HSE06 predicts that EuLiSF [P4/nmm, no. 129] has an electron band mass of 0.53 m₀.
LDA gives HgHI [P1] an electron band mass of 0.40 m₀.
r2SCAN+D3(BJ) predicts that NaH2I [P2_1/m, no. 11] has an electron band mass of 0.54 m₀.
r2SCAN predicts that ZnCdOS [Cc, no. 9] has an electron band mass of 0.14 m₀.
rMS-RPBEl gives Sr2AuP [R3m] an electron band mass of 0.44 m₀.
mBEEF predicts that CaBeSe2 [Cm, no. 8] (remark: doubtful) has an electron band mass of 0.68 m₀.
r2SCAN gives RaMg2SeS2 [Immm, no. 71] an electron band mass of 0.42 m₀.
GLLB-SC gives TiSi3C4 [P-4m2, no. 115] (remark: doubtful) an electron band mass of 0.39 m₀.
HISS predicts that Cd4S3Te [Pmn21] has an electron band mass of 0.16 m₀.
LDA gives PbCd2Te3 [Imm2, no. 44] an electron band mass of 0.25 m₀.
PBEsol predicts that Ca2GeO4 [Ama2] has an electron band mass of 0.42 m₀.
r2SCAN+rVV10 predicts that Mg3Zn4Se7 [R3, no. 146] has an electron band mass of 0.17 m₀.
r2SCAN predicts that CsBaGaCl6 [P312, no. 149] has an electron band mass of 0.87 m₀.
HSE06 gives Cs2Ge2O3 [R-3m, no. 166] an electron band mass of 0.30 m₀.
LDA predicts that MgHfF6 [Fm-3m] has an electron band mass of 0.61 m₀.
r2SCAN predicts that RbKMgCl4 [I4mm, no. 107] has an electron band mass of 0.42 m₀.
r2SCAN predicts that TlGeGaF6 [P3, no. 143] has an electron band mass of 1.07 m₀.
r2SCAN+rVV10 predicts that SrAl2O4 [Fd-3m, no. 227] has an electron band mass of 0.35 m₀.
r2SCAN predicts that Be2Zn3S3Te2 [R3m, no. 160] has an electron band mass of 0.23 m₀.
r2SCAN gives Sc5InN6 [P-3m1, no. 164] an electron band mass of 0.39 m₀.
r2SCAN predicts that In2Al5P4As3 [R3m, no. 160] has an electron band mass of 0.35 m₀.
rVV10 predicts that BaPdTe [F-43m, no. 216] has an electron band mass of 0.06 m₀.
r2SCAN gives AuCuGa2O4 [P-6m2, no. 187] an electron band mass of 0.46 m₀.
PBEsol gives Be4Zn2S3Se3 [P3m1, no. 156] an electron band mass of 0.42 m₀.